Task: estimate the r2SCAN+rVV10//rev-vdW-DF2 result for the reaction CH2CHCHCH2* + O* → CH2CHCHCH* + OH* on Rh(111) (remark: the same calculation in rev-vdW-DF2 missed its lab check; the slab's lower magnetic state isn't used).
Answer: Ea relative to separately adsorbed reactants 1.45 eV

Q: What does harmonic transition-state theory on rev-vdW-DF2 give for bond scission in adsorbed CH₃N yielding CH₃* + N* on the Hf/N termination of HfN(100) (remark: this method missed its lab check on barriers; the program warned about an electronic state)?
A: The log10 of the forward rate constant in s⁻¹ at 200 °C is -8.9, the log10 of the forward rate constant in s⁻¹ at 300 °C is -5.3, the log10 of the forward rate constant in s⁻¹ at 400 °C is -2.7 and the log10 kb (s⁻¹ per site, unit coverages) at 300 °C is -1.4.

Q: What does r2SCAN+rVV10 give for a C atom (in C2H6Si; bonded to 3 H and Si; one of 2 alike) of the adsorbed product of the step O-H* + O-SiMe2(NMe2)* → (O)2SiMe2* + HNMe2 (earlier: SiMe2(NMe2)2 binds at O-H and loses NMe2 as HNMe2) on am-SiO₂ with a surface OH concentration of 4.1 per nm² (0.69 nm⁻² coverage) (remark: one small patch, and a learned potential made the glass; the surface is metastable, as it has a lower form; the product may have lower forms)?
A: The r(C-H) is 1.09 Å, the r(C-Si) is 1.85 Å and the height along the surface normal, measured from the adsorbate-free slab's topmost heavy atom is 1.9 Å.

Q: What does PBE0-D3(BJ)/SMD//B3LYP-D4 with no outer waters and a literature proton hydration energy give for the aqueous half-reaction [AsO(OH)3] + 2 e⁻ ⇌ [AsO2(OH)]²⁻ + H2O (remark: the same calculation in ωB97M-V/SMD missed its lab check; the method's mean absolute error on like measurements is 0.38 V)?
A: The standard electrode potential vs SHE is -0.56 V.

Task: estimate the rev-vdW-DF2 with spin-orbit coupling result for a 5-layer stack of WS2 in AbA BcB CaC BcB AbA stacking (stacking listed bottom to top, anions in uppercase) (remark: not checked against measurements).
Answer: calculated Eg 0.94 eV

Q: What does r2SCAN meta-GGA give for the Σ9 (771)/(-5-57)[1-10] asymmetric tilt grain boundary in diamond-cubic Ge (remark: from thin grains and few k-points, so it can be tenths of an eV off; the two grains' band edges are offset, which narrows the gap; a lower structure may exist)?
A: The energy of the highest occupied state relative to the bulk valence-band top is -0.09 eV and the lowest unoccupied state energy referenced to the bulk conduction-band minimum is 0.01 eV.

Task: estimate the transition-state theory on optB88-vdW//r2SCAN+rVV10 result for bis(cyclopentadienyl)dimethylhafnium adsorbed on non-crystalline Si₃N₄ with 4.3 surface NH₂ and 4.3 surface NH per square nanometer (1.16 nm² surface unit cell, gas-phase pressure of 10 Pa) (remark: not checked against measurements; one patch of a glass that a learned potential made; the slab has a lower form).
Answer: log10(equilibrium coverage) of the molecularly adsorbed species at 250 °C, as a fraction of sites and with reactions neglected -5.2

Q: What does PBEsol ΔSCF on r2SCAN geometries give for a Si substitutional on B in c-BN (charge -1, atom: N with 3 B at 1.51 to 1.57 Å and 1 Si at 1.69 Å, 1.7 Å from the defect) (remark: such values missed their lab check)?
A: The binding-energy shift of the N 1s photoemission peak from its position in the defect-free material is -0.75 eV.

Q: What does CCSD(T)//ωB97X-D3(BJ) give for gaseous SnHF2 (name: difluorohydridotin) (remark: not checked against measurements)?
A: The vertical ionization potential is 9.98 eV, the adiabatic ionisation energy is 8.91 eV, the vertical electron affinity EA_v is 2.50 eV, the adiabatic electron affinity is 3.03 eV and the vertical detachment energy of the anion is 3.41 eV.

Q: What does r2SCAN+rVV10 give for Ca-Si co-doped h-BN-like AlN (8.33% Ca, 8.33% Si of cation sites), constrained to be planar (in-plane cell vectors of the wurtzite phase's (0001) plane scaled by -2% biaxial strain, one special quasi-random Al₄₀Ca₄Si₄N₄₈ cell) (remark: not checked against measurements)?
A: The energy relative to the wurtzite film is 631.2 meV per formula unit.

Q: What does r2SCAN on HSE06 geometries give for a Ga substitutional on Hf in HfZrO₄ in Pc (polar orthorhombic phase, Hf and Zr in alternate (001) planes, charge 0, spin 1/2, about C1 symmetry, nucleus: Hf with 7 O at 2.03 to 2.28 Å, 3.77 Å from the atom with the most spin) (remark: a lower, rearranged state exists; the isotropic part lacks core polarization)?
A: The ¹⁷⁷Hf isotropic hyperfine parameter a_iso is -4.42 MHz and the axial part (A∥ − A_iso)/2 of the ¹⁷⁷Hf hyperfine tensor is 0.08 MHz.

Q: What does harmonic transition-state theory on optB88-vdW//rev-vdW-DF2 give for the reaction Ru(cymene)(chd)* → Ru(cyclo[C(CH(CH3)2)CHCHC(CH2)CHCH])(chd)* + H* on Ru(0001) precovered with 0.6 cymene per nm² (1.59 nm² cell, chd: 1,3-cyclohexadiene, cymene: p-cymene) (remark: the same calculation in rev-vdW-DF2 missed its lab check on clean surfaces' barriers; any barrier to entering the layer is left out; may be too fast, as any rise to the separated fragments isn't counted)?
A: The log10 of the probability of reaction per impinging gas molecule at 300 °C, provided the layer does not block it is 0.0.

Task: estimate the r2SCAN+rVV10 result for TiI₄ adsorption on OH- and H-covered Si(100)-2×1, one OH and one H per dimer, all OH on the same side of the row (molecularly adsorbed at 0.85 per nm²).
Answer: shortest bond length between an Ti atom of the adsorbate and an O atom of the surface 2.20 Å, closest H···I hydrogen-bonding contact, surface O-H as donor 2.84 Å and largest I-Ti bond length change upon adsorption 0.075 Å

Q: What does HSE06 ΔSCF on r2SCAN+rVV10 geometries give for a surface F atom (bonded to O of the adsorbate; 1.4 Å above the adsorbate-free surface's top heavy atom) beside reacted atomic O (turned into FO (with F from the slab, on Al)) on fluorinated α-Al2O3(0001), with 15.3 bridging F per nm² (coverage 0.73 per nm²) (remark: its lab check passed, but had no case like this; other products may be lower; less sure, as electrons probably drifted into a level that the hole pulls down)?
A: The F 1s core-level binding energy (CLBE, from the surface's pre-adsorption vacuum level, aligned to one measured peak) is 693.08 eV.

Task: estimate the PBE0-D3(BJ)//ωB97X-D3(BJ) result for gaseous TaCl4(NSi2H6) (name: tetrachloro(disilylamido)tantalum) (remark: not checked against measurements).
Answer: vertical ionization potential 10.15 eV, adiabatic ionisation energy 9.15 eV, vertical electron affinity EA_v 1.95 eV, adiabatic electron affinity 2.24 eV and vertical detachment energy of the anion 2.59 eV

Task: estimate the DFT (PBEsol) result for the band of the umbrella of CH3 bonded to Si (3 modes per cell) at the reacting site after the step Si-H* + SiMe3(NMe2) → Si-SiMe3* + HNMe2 on 4H-SiC(0001) with 1 ML of H atop the surface Si atoms (1.0 nm² surface cell) (remark: the product may have lower forms).
Answer: ω_harm (intensity-weighted mean) 1199 cm⁻¹

Q: What does PW6B95-D3(BJ)//ωB97X-D3(BJ) give for an intermediate in the Rh(SiCl₃)(CO)₂ + SiCl₄ channel of the gas-phase RhCl(CO)₂ + Si₂Cl₆ reaction (singlet spin state, its reacting bonds limited to the old rhodium–chlorine and the new rhodium–silicon) (remark: not checked against measurements)?
A: The ΔH(298 K) relative to separated reactants is -125.7 kJ mol⁻¹.

Q: What does harmonic transition-state theory on optB88-vdW//rev-vdW-DF2 give for CH₃NCH* dissociation into CH₃N* and CH* on W(110) (remark: the same calculation in rev-vdW-DF2 missed its lab check on barriers)?
A: The log10 of the forward rate constant in s⁻¹ at 200 °C is 7.8, the log10 of the forward rate constant in s⁻¹ at 300 °C is 8.7, the log10 of the forward rate constant in s⁻¹ at 400 °C is 9.4 and the log10 kb (s⁻¹ per site, unit coverages) at 300 °C is -3.5.

Task: estimate the r2SCAN+rVV10 result for the etch step *ReCl + *Cl → ReCl2(g) (the Re is an adatom, and takes Cl from the terrace) on Re(0001) with a terrace Cl coverage of 1.0 nm⁻² (1.05 nm² supercell) (remark: not checked against measurements; a higher saddle may lie on the way; the open-shell product is less sure).
Answer: Ea,overall (largest rise from any state to a later one, incl. desorption) 6.16 eV

Q: What does RPBE on r2SCAN+rVV10 geometries give for an MFM capacitor at V = 0 (film: Pca21 Hf₀.₅Zr₀.₅O₂ (001), both electrodes: W (110)) (bcc W strained to fit an ordered-alloy film of 8 cation layers, sharp interfaces, single domain, P defined relative to cubic fluorite, additional F incorporated at the top-electrode interface (1/2 per outermost cation)) (remark: not checked against measurements)?
A: The ΦBn(P↑) − ΦBn(P↓), averaged over both interfaces is 0.15 eV and the ΔE (Pup state minus P_down state) is -0.06 J m⁻².

Task: estimate the r2SCAN meta-GGA result for interstitial H in amorphous In-Ga-Zn oxide (In:Ga:Zn = 1:1:2) (mean over samples) (remark: a learned potential made the glass; not checked against measurements; the RPA puts such levels lower in energy; some of its traps are shallow in r2SCAN, and may ionise in a larger cell).
Answer: defect level +1/-1 below EC (positive = below the CBM), with each charge state at its minimum-energy site -0.68 eV

Task: estimate the RPBE//r2SCAN+rVV10 result for the reaction Zn* + DME(g) → Zn(DME)* (DME = 1,2-dimethoxyethane) at a top Zn atom (originally bonded to 4 F and 1 O) on (10-10) surface of fluorinated wurtzite-type ZnO, 11.9 F atoms/nm² (1.34 nm² supercell) (remark: not checked against measurements; the surface is metastable, as it has a lower form).
Answer: energy of reaction for ligand uptake -0.03 eV

Q: What does r2SCAN meta-GGA give for NiSi in Pnma (MnP prototype, b < a < c setting, isotropic in-plane tensile strain in (010), perpendicular direction free to relax) (remark: not well converged with the k-mesh, so an early peak may not be real)?
A: The true stress averaged over the two in-plane directions at ε_biax = 16% is 21.0 GPa, the true stress averaged over the two in-plane directions at ε_biax = 17% is 22.0 GPa, the true stress averaged over the two in-plane directions at ε_biax = 17.6% is 22.4 GPa, the true stress averaged over the two in-plane directions at ε_biax = 18% is 22.1 GPa, the true stress averaged over the two in-plane directions at ε_biax = 18.5% is 21.3 GPa and the true stress averaged over the two in-plane directions at ε_biax = 19% is 19.6 GPa.

Task: estimate the RPBE at r2SCAN's lattice result for the vacancy-O pair (V_Si–O_N) in Si₂N₂O in Cmc2₁ (charge state -3, C1 symmetry).
Answer: ⟨d(O–Si)⟩ over 2 Si neighbors of the defect O 1.614 Å